formula & symmetry & system & method & result \\
\hline
tetragonal PdNi3Rh8Ti4 & I4/mmm, tetragonal & - & DFT-r2SCAN & electronic density of states near the Fermi level (within about 0.4 eV) 0.862 states/eV per atom; ΔE_mix vs. P4/mmm TiRh2Ni and P4/mmm TiRh2Pd 3.612 meV atom⁻¹ \\
rhombohedral Ag5Pt3 & R-3m, rhombohedral & neutral point defect V_Ag (site 3 of 3), 32-atom cell & DFT-HSE06 & electronic density of states near the Fermi level (within about 0.4 eV) 0.304 states/eV per atom \\
A15 V3Sb & Pm-3n & Ge substituting for Sb, 1 in 8 & DFT-HSE06 & electronic density of states near the Fermi level (within about 0.4 eV) 0.418 states/eV per atom \\
trigonal ordered HfSe1.4Te0.6 & P3m1, trigonal & neutral point defect V_Te (site 1 of 3), 45-atom cell & HSE06+D3(BJ) & electronic density of states near the Fermi level (within about 0.4 eV) 0.244 states/eV per atom \\